Calculated properties

Compound, Space group, System, Method, Result
CoMnP2O7, P1, T/K = 300, r2SCAN+U, lattice thermal conductivity within one 100 nm grain (a) 1.8 W/(m K); lattice thermal conductivity within one 100 nm grain (b) 1.7 W/(m K); lattice thermal conductivity within one 100 nm grain (c) 1.6 W/(m K)
samarium chromate(V) (SmCrO4), I4122, -, r2SCAN+U, mean phonon frequency (Sm) 137 cm-1; mean phonon frequency (Cr) 402 cm-1; mean phonon frequency (O) 418 cm-1